Ru(0001), with a quarter layer of O in hcp hollows (2×2), Cl atom (in ClMoO2; bonded to Mo) of reacted MoO2Cl2 (split into ClMoO2 (on O and Ru) and Cl (on Ru)), coverage 0.99 per nm² by r2SCAN+rVV10 (remark: other products may be lower) → interatomic distance between bonded Cl and Mo atoms 2.27 Å, perpendicular height above the outermost heavy atom of the adsorbate-free substrate 3.4 Å
amorphous InGaZnO4 bearing 6.9 OH groups per square nanometer, Cl atom (bonded to Mo) of intact adsorbed MoO2Cl2, coverage 0.86 per nm² by r2SCAN+rVV10 (remark: one small patch, and a learned potential made the glass; the surface is metastable, as it has a lower form; partly dissociated, with a bond stretched by over 18%; at best metastable, as a reacted form is lower; a bond of the surface opens) → interatomic distance between bonded Cl and Mo atoms 2.36 Å, perpendicular height above the outermost heavy atom of the adsorbate-free substrate 2.1 Å
clean (010)-oriented NiSi surface (Pnma convention, b shorter than a and c), Cl atom (bonded to Mo) of intact adsorbed MoCl5, coverage 0.89 per nm² by r2SCAN+rVV10 (remark: the thin slab distorts; the surface is metastable, as it has a lower form; partly dissociated, with a bond stretched by over 18%; at best metastable, as a reacted form is lower) → interatomic distance between bonded Cl and Mo atoms 2.30 Å, perpendicular height above the outermost heavy atom of the adsorbate-free substrate 4.2 Å
bare Rh(111), Cl atom (in Cl4Mo; bonded to Mo, and to Rh of the surface; one of 2 alike) of the adsorbed product of the step MoCl5 → MoCl4* + Cl*, coverage 1.01 per nm² by r2SCAN+rVV10 (remark: the product may have lower forms) → interatomic distance between bonded Cl and Mo atoms 2.40 Å, interatomic distance of the Cl-Rh bond (adsorbate to substrate) 2.41 Å, perpendicular height above the outermost heavy atom of the adsorbate-free substrate 2.6 Å